DFT results

Ta3Sb [Pm-3n], (110) surface
functional: r2SCAN
E_vac − E_F: 4.26 eV

tetragonal Co1 Ir4 [I4/m, no. 87], (310) surface plane
functional: r2SCAN
E_vac − E_F: 5.35 eV

tetragonal Ba2 O4 Pd1 [I4/mmm, no. 139]
functional: r2SCAN
remark: the magnetic order is undecided
total magnetic moment per atom: 0.02 Bohr magnetons per atom

monoclinic Ge1 O6 Si2 [C2, no. 5]
functional: r2SCAN
self-trapping energy E_ST of a hole: 0.765 eV
depth of the hole polaron level: 2.13 eV

orthorhombic Bi2 Ge1 O5 [Cmc21, no. 36]
functional: HSE06 with spin-orbit coupling
HSE06 spin splitting at the conduction band minimum: 0.000 meV
linear spin-splitting coefficient at the conduction band minimum (HSE06): 0.14 eV Å
Rashba character of the spin texture around the conduction band minimum in HSE06: 36 %
HSE06 single-axis weight of the spin polarisation at the bottom of the conduction band: 98 %
overall uniaxial spin fraction at the conduction band minimum in HSE06: 98 %
valence-band-edge valley splitting calculated with HSE06: 0.000 meV

cubic Sb1 Ti6 Zn1 [Pm-3, no. 200], (111) surface plane
functional: PBEsol
γ_surf: 1.91 J/m²

monoclinic Br2 O1 Y2 [C2/m, no. 12]
functional: r2SCAN+rVV10
theoretical density: 4.62 g/cc
signed distance to the hull of all other phases (positive above): 36 meV/atom
atomization energy per atom: 5.40 eV per atom
N(E_F): 0.16 per eV per atom

rhombohedral Al2 C3 V5 [R-3m, no. 166]
functional: r2SCAN
bulk elastic modulus: 200 GPa